At the r2SCAN level, Sc3GaTe2 (C2/m) shows an average QTAIM atomic volume of Sc of 12.5 Å3, an average QTAIM atomic volume of Ga of 32.7 Å3 and an average QTAIM atomic volume of Te of 37.8 Å3.
At the r2SCAN level, Hf1 Ni2 Sc1 (No. 38) shows a bulk elastic modulus of 130 GPa.
According to HSE06, Ba1 Ca2 In6 O12 (No. 174) has a calculated smallest valence-to-conduction band separation at the same k-point of 3.62 eV and a bandgap calculated with spin–orbit coupling (SOC) of 3.61 eV.
At the r2SCAN+rVV10 level, Rb4LiPa3Te8 (R-3m) shows a calculated energy gap E_g in the insulating spin channel of 2.00 eV.
At the r2SCAN level, Ba1 F11 Ti2 (No. 46) shows a density ρ of 2.99 g/cm³.
According to r2SCAN, Au4 Ca3 La1 (No. 229) has an interband ε_2 averaged over 800–2500 nm of 18.
At the r2SCAN level, C3 Cr2 S3 V4 (No. 15) shows a number of 3d electrons per vanadium atom in filled states of 3.8, a band center ε_3d − E_F of occupied V states of -2.80 eV, a number of 3d electrons per chromium atom in filled states of 4.9, a band center ε_3d − E_F of occupied Cr states of -2.95 eV, a number of 2p electrons per carbon atom in filled states of 3.4 and a band center ε_2p − E_F of occupied C states of -4.22 eV.
At the r2SCAN level, Ag1 Pu1 Sn1 (No. 194) shows a Pu-site μ_spin magnitude (incl. SOC) of 5.09 Bohr magnetons and a net spin moment μ_S from a spin-orbit calculation of 5.56 μB per formula unit.
According to HSE06, beta-magnesium sulfate has a calculated smallest valence-to-conduction band separation at the same k-point of 8.02 eV and a bandgap calculated with spin–orbit coupling (SOC) of 8.01 eV.
According to r2SCAN, Au5 Sr1 Zn2 (No. 71) has an average QTAIM atomic volume of Sr of 19.0 Å3, an average QTAIM atomic volume of Au of 22.9 Å3 and an average QTAIM atomic volume of Zn of 13.3 Å3.
According to r2SCAN, Li2Ba3V2O7Cl4 (C2/m) has a distance between the nearest vanadium and oxygen atoms of 1.67 Å, a distance between the nearest lithium and oxygen atoms of 1.92 Å, a distance between the nearest lithium and chlorine atoms of 2.48 Å, a distance between the nearest barium and oxygen atoms of 2.73 Å and a distance between the nearest barium and chlorine atoms of 3.16 Å.
At the r2SCAN level, Al1 Au2 Pd5 (No. 139) shows a partial DOS of Pd 4d states at E_F per eV and Pd atom of 1.00, a partial DOS of Au 5d states at E_F per eV and Au atom of 0.19 and a partial DOS of Al 3p states at E_F per eV and Al atom of 0.098.
At the r2SCAN+U level, La1 Mn1 O4 Sr1 (No. 63) shows a mean net atomic charge of Sr from Bader analysis of 1.58 e, a mean net atomic charge of La from Bader analysis of 2.11 e, a mean net atomic charge of Mn from Bader analysis of 1.78 e and a mean net atomic charge of O from Bader analysis of -1.37 e.
According to r2SCAN, In1 Pd1 Ti1 Zn1 (No. 216) has a Drude plasma frequency of 4.18 eV, an rms electron group velocity at E_F of 4.81 ×10⁵ m/s and an electrical resistivity times electron MFP of 13.8 ×10⁻¹⁶ Ω m².
According to r2SCAN, Ca1 O6 Pb2 Ru1 (No. 148) has a total magnetic moment per atom of 0.2 Bohr magnetons per atom.
At the r2SCAN level, Pd2 Pt1 Zr1 (No. 63) shows a number of 4d electrons per zirconium atom in filled states of 2.8, a band center ε_4d − E_F of occupied Zr states of -3.32 eV, a number of 4d electrons per palladium atom in filled states of 9.3, a band center ε_4d − E_F of occupied Pd states of -3.37 eV, a number of 5d electrons per platinum atom in filled states of 9.0 and a band center ε_5d − E_F of occupied Pt states of -3.61 eV.
According to r2SCAN, Ca8 In1 Rh2 (No. 5) has a mean net atomic charge of Ca from Bader analysis of 1.09 e, a mean net atomic charge of Rh from Bader analysis of -3.09 e and a mean net atomic charge of In from Bader analysis of -2.53 e.
At the r2SCAN level, TaV3Ga2C2 (P3m1) shows an unscreened intraband plasma energy of 3.86 eV, a minimum Drude plasma frequency over polarization directions of 2.45 eV, a lowest plasmon frequency of 20.54 eV, a solar absorptivity of the opaque material of 47 %, a daylight transmittance of a 10 nm film of 22 % and a width of the energy range where the principal components of Re ε differ in sign of 0.00 eV.
At the r2SCAN level, Ag2 F6 Ru1 (No. 136) shows an EFG V_zz (Ag) of 3.68 ×10²¹ V/m², an EFG asymmetry (Ag) of 0.73, an EFG V_zz (Ru) of 20.7 ×10²¹ V/m², an EFG asymmetry (Ru) of 0.08, a magnitude of the Ru quadrupole coupling constant of 230 MHz and a highest-frequency Ru NQR line of 69.0 MHz.
At the r2SCAN level, Cu1 La3 Pd8 (No. 160) shows a first-neighbor distance r(Pd–Pd) of 2.70 Å, a distance between the nearest palladium and copper atoms of 2.75 Å and a distance between the nearest lanthanum and palladium atoms of 2.98 Å.
According to r2SCAN, Bi1 Co1 La4 Sn1 (No. 63) has an EFG V_zz (Co) of -13.2 ×10²¹ V/m², an EFG asymmetry (Co) of 0.00, a magnitude of the Co quadrupole coupling constant of 134 MHz, a highest-frequency Co NQR line of 28.7 MHz, an EFG V_zz (Sn) of -3.80 ×10²¹ V/m² and an EFG asymmetry (Sn) of 0.07.
According to HSE06, Bi1 N1 Ni1 O1 (No. 129) has a calculated E_gap of 0.0 eV.
According to r2SCAN, Ag1 Ga1 La2 (No. 225) has an electronic DOS at the Fermi energy of 0.80 per eV per atom.
At the r2SCAN level, Ga12 Sc3 Zr1 (No. 123) shows a mean net atomic charge of Sc from Bader analysis of 1.40 e, a mean net atomic charge of Zr from Bader analysis of 1.29 e and a mean net atomic charge of Ga from Bader analysis of -0.46 e.